Calculated properties

[PBEsol] LiGeB6 (Cmce): net spin moment = 0.00 Bohr magnetons per atom
[HSE06] Zn5Te4Se (I-4): computed minimum direct band gap = 2.21 eV